Within PBEsol, the (110) surface of B11 TiAg in P4/nmm (8.1 Å film) is found to have a surface energy of 1.83 J/m².

Within PBE, hexagonal NbVN2(11-20) surface in P-6m2, #187 (7.2 Å thick film) is found to have a surface energy of 2.77 J/m².

Within PET-MAD-S 1.6 (machine-learned potential), monoclinic ordered GaAs0.8Sb0.2(010) surface in Cm, #8 (4.1 Å thick film) is found to have a surface energy of 0.52 J/m².

In the lab, ZrC (Fm-3m) shows a mean surface energy of 0.9 J/m². Within PBEsol, rock-salt ZrC(001) surface in Fm-3m, #225 (4.7 Å thick film) (remark: doubtful: it includes the strain energy of another functional's geometry) is found to have a surface energy of 1.88 J/m².

Experiment gives HfC (phase not stated) a mean surface energy of 1.825 J/m² (1773 K, multiphase equilibrium). The (110) surface of rock-salt HfC in Fm-3m (13.0 Å film) was studied in PBE (remark: doubtful: it includes the strain energy of another functional's geometry), where its surface energy equals 3.70 J/m².

Within r²SCAN+rVV10, hexagonal Co3Si2(11-20) surface in P-6m2, #187 (3.8 Å thick film) (remark: doubtful: it includes the strain energy of another functional's geometry) is found to have a surface energy of 2.12 J/m².

The (001) surface of Mg4ZnO5 in Immm (14.9 Å film) was studied in MACE-MPA-0 (machine-learned potential), where its surface energy equals 1.98 J/m².

Within PBE, the (11-20) surface of ZrMoN2 in P-6m2 (6.0 Å film) is found to have a surface energy of 1.58 J/m².

Within PBE, the (010) surface of GaAlN2 in Cm (6.3 Å film) is found to have a surface energy of 1.91 J/m².

Within EAM (force field), orthorhombic Pd2Al(010) surface in Pnma, #62 (8.2 Å thick film) (remark: doubtful: this method may have relaxed the cell to another structure than the given one) is found to have a surface energy of 1.43 J/m².

Within MACE-MPA-0 (machine-learned potential), KO3Cl phase II(11-20) surface in R3m, #160 (5.7 Å thick film) is found to have a surface energy of 0.22 J/m².

The (100) surface of PtPdSi in I-4m2 (10.1 Å film) was studied in LDA (remark: doubtful: it includes the strain energy of another functional's geometry), where its surface energy equals 1.60 J/m².

The (010) surface of WIrO4 in Cmmm (10.1 Å film) was studied in MACE-MPA-0 (machine-learned potential), where its surface energy equals 0.83 J/m².

The (001) surface of Ni2GeSi in P21 (13.8 Å film) was studied in r²SCAN+rVV10 (remark: doubtful: it includes the strain energy of another functional's geometry), where its surface energy equals 0.98 J/m².

Within PBEsol, monoclinic ordered In0.6Ga0.4Sb(100) surface in C2, #5 (15.1 Å thick film) is found to have a surface energy of 0.63 J/m².

Within PBEsol, the (0001) surface of ZrTi3 in P63/mmc (9.4 Å film) is found to have a surface energy of 2.00 J/m².

antifluorite Li2S(110) surface (10.1 Å thick film) was studied in PBE, where its surface energy equals 0.51 J/m².

Within MACE-MPA-0 (machine-learned potential), the (010) surface of Ga3Al2P4As in Cm (5.8 Å film) is found to have a surface energy of 0.74 J/m².

The (001) surface of LaTiGe2 in Cmcm (4.1 Å film) was studied in PBEsol, where its surface energy equals 1.41 J/m².

Within PBE, the (100) surface of ZrTiO4 in I-4m2 (7.8 Å film) is found to have a surface energy of 0.57 J/m².

trigonal Si2CGe(11-20) surface in P3m1, #156 (5.2 Å thick film) was studied in PBEsol, where its surface energy equals 0.68 J/m².

The (001) surface of BiS2 in C2/m (22.0 Å film) was studied in PBEsol, where its surface energy equals 0.21 J/m².

rhombohedral NaSbSeTe(11-20) surface in R3m, #160 (4.2 Å thick film) was studied in PBE+D3(BJ) (remark: doubtful: it includes the strain energy of another functional's geometry), where its surface energy equals 0.41 J/m².

Within SevenNet-l3i5 (machine-learned potential), orthorhombic PdNiGeSi(010) surface in Pmn21, #31 (17.2 Å thick film) is found to have a surface energy of 0.98 J/m².